Simulation summary

compound, space group, system, functional, remark, result
"Al2O3 (amorphous, 7.2 surface OH per nm²)", -, "surface Al atom (bonded to 4 O, and to F of the adsorbate; 1.1 Å below the adsorbate-free surface's top heavy atom) beside reacted HF (split into F (on Al) and H (on O)), areal coverage of 0.90 per square nanometer", r²SCAN ΔSCF on r²SCAN+rVV10 geometries, "its lab check passed, but had no case like this; one small patch, and a learned potential made the glass; the surface is metastable, as it has a lower form; its calibration, in a metal, may not carry over; other products may be lower", "core-level Al 2p3/2 binding energy (from the vacuum level of the adsorbate-free surface, calibrated to one measured line) 79.99 eV"
CsCl-type NiAl(110)–rock-salt TaN(111)–CsCl-type NiAl(110) trilayer with 3 atomic planes of Ta-terminated TaN, -, "bottom-to-top order, 8:11:8 commensurate interface supercell (surface cells per layer), max. strain 2.4%, layer-to-layer twist of close-packed rows 8°, then 8°", PBEsol + Landauer transport, the same calculation in r2SCAN missed its lab check on sharp joins of pure metals; an idealized interface, specific resistance 1.60 fΩ m²; mean electron reflection probability 62.4 %; Landauer conductance per area 0.3887 ×10¹⁵ S/m²
amorphous InGaZnO4, -, "O atom (bonded to 2 Ga and 2 Zn; 3.86 Å from the defect) at an O vacancy holding one H (charge +1; as H on metal; the missing O was bonded to 1 In, 2 Ga and 1 Zn; nearest metals Ga at 1.8 Å, Zn at 2.1 Å, In at 2.3 Å, Ga at 2.3 Å and Ga at 3.4 Å)", LAK on r²SCAN geometries, such values missed their lab check; a learned potential made the glass, quadrupole coupling C_Q of ¹⁷O -3.53 MHz
C, Fd-3m, "interstitial Ag, in the lowest form on its migration path", r2SCAN meta-GGA, a rival form or path lies close; this method missed its lab check, relaxation volume (charge 0) 23.8 Å³
reaction Mo((CH3)3CN)2(N(CH3)2)2* → Mo((CH3)3CN)2(N(CH3)2)* + N(CH3)2* on Mo(110) precovered with 3.4 N(CH3)2 per nm², -, 1.75 nm² surface supercell, r²SCAN+rVV10//rev-vdW-DF2, the same calculation in rev-vdW-DF2 missed its lab check on clean surfaces' barriers, activation barrier from the adsorbed reactant 0.28 eV; energy of the transition state relative to the gas-phase reactant -0.41 eV
amorphous In-Ga-Zn-O (In:Ga:Zn = 2:1:1), -, "O atom (bonded to 2 In and 1 Zn; 3.93 Å from the defect) at interstitial H (charge -1; as a hydroxyl; nearest metals In at 2.6 Å, In at 2.6 Å, Ga at 2.6 Å, In at 3.0 Å and In at 3.1 Å)", r2SCAN meta-GGA, "not checked against measurements; a learned potential made the glass; it may ionize in a larger cell; metals trap two of the electrons, and in HSE06 such forms are almost never as stable as charge +1; includes a lasting rearrangement of the glass; without the cell's charged background, about 0.2 eV higher per unit of positive charge; with the core hole its sign may differ", initial-state O 1s binding-energy shift (relative to its element's mean in the defect-free film) -0.17 eV; initial-state O 1s binding-energy shift (relative to the same atom without the defect) -0.21 eV
hydroxylated wurtzite ZnO(0001) slab carrying 5.6 bridging OH groups per square nanometer, -, "band of the rock of CH3 bonded to Si (mixed with the antisymmetric Si-C stretch of CH3 bonded to Si; the 3rd highest in wavenumber of 3 such; 2 modes per cell) at the reacting site after the step O-H* + SiMe3(NMe2) → O-SiMe3* + HNMe2, 1.1 nm² supercell", r²SCAN+rVV10, such values missed their lab check in r2SCAN+rVV10; the slab has an unscreened polarization field; the product may have lower forms, harmonic wavenumber (intensity-weighted mean) 659 cm-1; harmonic wavenumber with D in place of H 515 cm-1
"In–Bi pair (neutral atoms, isolated)", -, "lowest electronic state found, classical scattering, repulsive part of the potential, Bi projectile on a stationary In target, lab-frame energy", scalar-relativistic r²SCAN, not checked against measurements, nuclear stopping cross section (at 282 eV) 760 eV Å²; nuclear stopping cross section (at 846 eV) 1520 eV Å²; nuclear stopping cross section (at 2820 eV) 2960 eV Å²; nuclear stopping cross section (at 8460 eV) 4970 eV Å²
W-doped polar orthorhombic (Pca2_1) Hf0.5Zr0.5O2 with W on 6.25% of the cation sites and compensating vacancies on 3.12% of the cation sites, -, "unstressed, one Zr15Hf14W2O64 special quasi-random structure, single-domain, long axis labelled 1, positive 3 along the polarization relative to the fluorite parent phase", DFT-LDA, not checked against measurements, elastic constant C11 376 GPa; elastic constant C22 367 GPa; elastic constant C33 347 GPa; elastic constant C23 126 GPa; elastic constant C13 117 GPa; elastic constant C12 154 GPa
a-SiO2 terminated by OH at an areal density of 4.1 nm⁻², -, "band of the O-H stretch of OH bonded to Si (one mode per cell) at the reacting site after the step O-H* + O-MoCl4* → (O)2MoCl3* + HCl (earlier: MoCl5 binds at O-H and loses Cl as HCl), 1.5 nm² supercell", r²SCAN+rVV10, "not checked against measurements; one small patch, and a learned potential made the glass; the product may have lower forms", "infrared intensity (per cell, field normal to the surface) 34 km/mol"
amorphous In-Ga-Zn-O (In:Ga:Zn = 5:1:3), -, "O atom (bonded to 4 In; 3.64 Å from the defect) at interstitial H (charge -1; as a hydroxyl; nearest metals Ga at 2.4 Å, Ga at 2.5 Å, In at 2.6 Å, Zn at 3.0 Å and In at 3.1 Å)", r2SCAN meta-GGA, "such values missed their lab check; a learned potential made the glass; it may ionize in a larger cell; metals trap two of the electrons, and in HSE06 such forms are almost never as stable as charge +1; includes a lasting rearrangement of the glass", quadrupole coupling C_Q of ¹⁷O -2.46 MHz; field-gradient asymmetry η 0.88
AlHBr on Al-terminated Al3Ti(110), -, -, optB88-vdW//rev-vdW-DF2, the same calculation in rev-vdW-DF2 missed its lab check, formation energy (against Al(s) and HBr(g)) -2.06 eV
diamond cubic Si, Fd-3m, "interstitial Ti, charge +2, spin 1, about C3v symmetry, nucleus: Si with 4 Si at 2.34 to 2.36 Å, 4.82 Å from the atom with the most spin, mean of 3 alike", r²SCAN on HSE06 geometries, the isotropic part lacks core polarization, isotropic ²⁹Si hyperfine coupling a -12.2 MHz; axial ²⁹Si hyperfine coupling b (A∥ = a + 2b) -0.61 MHz
dissociative electron attachment to gas-phase YF yielding F⁻ and Y, -, -, ωB97M-V//ωB97X-D3(BJ), not checked against measurements; an atom's spin-orbit lowering may be too small, thermochemical threshold energy at 0 K 3.53 eV
rhodium aluminide, "Pm-3m, cubic", "unsupported (110) film with a thickness of 0.42 nm, made, 2 atomic layers thick, [1-10] transport direction, T = 300 K", PBEsol + non-self-consistent spin-orbit coupling on rescaled r²SCAN geometries, not checked against measurements, ballistic conductance per width (Fermi level shifted by -0.2 eV) 5.04 G₀/nm; ballistic conductance per width (Fermi level shifted by -0.1 eV) 5.26 G₀/nm; ballistic conductance per width (Fermi level shifted by +0.1 eV) 5.78 G₀/nm; ballistic conductance per width (Fermi level shifted by +0.2 eV) 6.51 G₀/nm
indium phosphide, -, "In-site vacancy (VIn), charge -1, spin 1, about C2v symmetry, nucleus: P with 3 In at 2.56 Å, with the most spin, mean of 2 alike", PBEsol on HSE06 geometries, "a lower, rearranged state exists; the ground state is unsure; the isotropic part lacks core polarization; in a test radical the isotropic part was over 25% off the all-electron value", isotropic ³¹P hyperfine coupling a 119 MHz; axial ³¹P hyperfine coupling b (A∥ = a + 2b) 87.3 MHz
the gas-phase reaction Ga(iPr-amd)3 + H2O → Ga(OH)(iPr-amd)2 + HiPr-amd, -, "iPr-amd: N,N'-diisopropylacetamidinato", PBE0-D3(BJ), -, magnitude of the transition state's imaginary frequency 131 cm-1; O-H distance in the transition state (breaking bond) 0.986 Å; Ga-N distance in the transition state (breaking bond) 2.947 Å; N-H distance in the transition state (forming bond) 1.756 Å; Ga-O distance in the transition state (forming bond) 2.652 Å
Si–O bond cleavage in SiF3-OSiH3 (a cluster model of SiO2) by H3PO4 in aqueous solution, -, "plus 3 explicit H2O, etchant conc. 1 M, proceeding associatively on a path other than the lowest found", ωB97M-V/SMD//B3LYP-D4, "this method missed its lab check; rough, as a constrained structure stands in for a saddle", Gibbs energy barrier at 25 °C (largest rise from the reactants or any minimum reached first) 51.3 kJ/mol
Ir(CF3C(O)CC(CF3)O)(CO)2* → Ir(CO)2* + CF3C(O)CC(CF3)O* on Ir(111), -, -, harmonic transition-state theory on rev-vdW-DF2, "this method missed its lab check on barriers; the barrier may be far too high, as the path may not begin at the reactant's lowest pose", "log10 of the forward rate constant in s⁻¹ (200 °C) 8.0; log10 of the forward rate constant in s⁻¹ (300 °C) 8.9; log10 of the forward rate constant in s⁻¹ (400 °C) 9.6; log10 of the backward rate constant in s⁻¹ (300 °C, per site at unit coverages) 8.8"
MgO with a hydroxylated (111) face carrying bridging OH at an areal density of 13.1 nm⁻², -, "surface Mg atom (bonded to 5 O, and to N of the adsorbate; 1.1 Å below the adsorbate-free surface's top heavy atom; one of 3 alike) beside the adsorbed product of the step OH* + aniline → NHPh* + H2O, areal coverage of 1.09 per square nanometer", PBEsol ΔSCF on r²SCAN+rVV10 geometries, "its calibration, in a metal, may not carry over; the product may have lower forms", "core-level Mg 2p3/2 binding energy (from the vacuum level of the adsorbate-free surface, calibrated to one measured line) 51.45 eV"
an O vacancy near the interface of amorphous Al2O3 on amorphous InGa3Zn2O8, -, "1.2 Å into the amorphous Al2O3 from interface 1, total charge +2, reaction: H in the O vacancy + H on a nearby anion → the vacancy + H2", r2SCAN meta-GGA, one path at one site in one model; may include a change elsewhere in the stack; only H's modes are counted; not checked against measurements, zero-point correction to the forward barrier (with hydrogen) -0.160 eV; zero-point correction to the forward barrier (with deuterium) -0.113 eV; zero-point correction to the reverse barrier (with hydrogen) -0.065 eV; zero-point correction to the reverse barrier (with deuterium) -0.046 eV; zero-point correction to the reaction energy (with hydrogen) -0.095 eV; zero-point correction to the reaction energy (with deuterium) -0.067 eV
CH3N(CH2)CH2CN(CH3)CH3* + O* → CH3N(CH)CH2CN(CH3)CH3* + OH* on Ni(111), -, -, harmonic transition-state theory on r²SCAN+rVV10//rev-vdW-DF2, the same calculation in rev-vdW-DF2 missed its lab check on barriers, "log10 of the forward rate constant in s⁻¹ (200 °C, per site at unit coverages) 1.7; log10 of the forward rate constant in s⁻¹ (300 °C, per site at unit coverages) 3.8; log10 of the forward rate constant in s⁻¹ (400 °C, per site at unit coverages) 5.3; log10 of the backward rate constant in s⁻¹ (300 °C, per site at unit coverages) 3.8"
Cu(acac)2 adsorbed on Al-terminated θ-CuAl2(001) precovered with 5.5 CH3 per nm², -, "1.83 nm² cell, acac: acetylacetonate", optB88-vdW//rev-vdW-DF2, "the same calculation in rev-vdW-DF2 missed its lab check on clean surfaces; a bond is so stretched that an adsorbate may be little more than its pieces; the layer rearranges into a higher form than its reference, and a lower one may exist", adsorption energy (negative if bound) -3.71 eV
a free-standing (110) film of 4 cation layers cut from rutile (P42/mnm) TiO2, -, "2×1 cell, with 5 H2O taken up on each face per 38 Å² cell", PBEsol on r²SCAN+rVV10 geometries, the same calculation in r2SCAN+rVV10 missed its lab check, "surface energy (mean of both faces, relative to the crystal and free H2O at 0 K) -1.06 J/m²; energy change from the bare film (per H2O taken up, negative if favorable) -0.757 eV"
"Ru(0001), with a quarter layer of O in hcp hollows (2×2)", -, "C atom (bonded to 3 H and N; C-N 1.45 Å; one of 3 alike) of intact adsorbed Al(NMe2)3, coverage 0.99 per nm²", r²SCAN+rVV10, -, shortest bond length C-H 1.09 Å; longest bond length C-H 1.10 Å; height above the adsorbate-free surface's top heavy atom 2.8 Å
atomic I adsorbed on Ni-terminated δ-Ni2Si(100) (axes b < a < c), -, -, detailed balance with unit sticking on r²SCAN+rVV10//rev-vdW-DF2, the same calculation in rev-vdW-DF2 missed its lab check on binding energies, log10 of the desorption rate constant in s⁻¹ (200 °C) -19.9; log10 of the desorption rate constant in s⁻¹ (300 °C) -14.0; log10 of the desorption rate constant in s⁻¹ (400 °C) -9.8
free-standing 2H-WTe2 monolayer with an adsorbed W atom, -, -, dielectric-dependent range-separated hybrid r²SCAN, the defect holds the carrier little better than the perfect sheet does; the same atoms are lower as another defect; a charge is only barely stable; such values missed their lab check, transition level above valence band (0/-1) 1.89 eV; transition level below conduction band (0/-1) 0.01 eV; transition level relative to the vacuum level (0/-1) -3.31 eV
reaction chd* → cyclo[CH2CHCHCHCHCH]* + H* on Si-terminated C49-TiSi2(021) (axes a < c < b), -, "chd: 1,3-cyclohexadiene", harmonic transition-state theory on r²SCAN+rVV10//rev-vdW-DF2, the same calculation in rev-vdW-DF2 missed its lab check on barriers; the surface itself rearranges, "log10 of the backward rate constant in s⁻¹ (300 °C, per site at unit coverages) 3.6"
cobalt, "Fm-3m, cubic", "unsupported (100) film with a thickness of 0.52 nm, made, 3 monolayers", GGA-PBEsol, not checked against measurements, excess energy over the bulk crystal (0 K) 0.747 eV/atom; excess energy per nominal surface area (0 K) 2.99 J/m²
aqueous cleavage of the Ge-Ge bond of GeH2(GeH3)-GeH3 (a cluster model of germanium) by HO2⁻ (keeping its O-O bond), -, "plus 3 explicit H2O, etchant conc. 1 M, proceeding associatively on a path other than the lowest found", r²SCAN-D4/SMD//B3LYP-D4, "this method missed its lab check; rough, as a constrained structure stands in for a saddle; ωB97M-V's barriers for Ge and SiGe are far above those from measured etch rates", Gibbs energy barrier at 25 °C (largest rise from the reactants or any minimum reached first) 104.0 kJ/mol
"indium zinc oxide (amorphous, 5 In per 1 Zn)", -, "O atom (neighbours Zn at 2.00 Å (which has 4 O), In at 2.06 Å (4 O), In at 2.18 Å (6 O), In at 2.33 Å (6 O); 3.22 Å from the defect) at an O vacancy (charge 0; the missing O was bonded to 3 In and 1 Zn; nearest metals In at 1.8 Å, Zn at 2.4 Å, In at 2.6 Å, In at 2.7 Å and In at 3.0 Å)", r²SCAN ΔSCF, not checked against measurements; a learned potential made the glass; it may ionize in a larger cell, core-level O 1s binding-energy shift (relative to its element's mean in the defect-free film) 0.51 eV
SiO* on Si-terminated t-WSi2(112), -, -, RPBE//rev-vdW-DF2, the same calculation in rev-vdW-DF2 missed its lab check, "adsorption energy (negative if bound) -1.97 eV; formation energy (against H2O(g), SiH4(g) and H2(g)) -0.62 eV"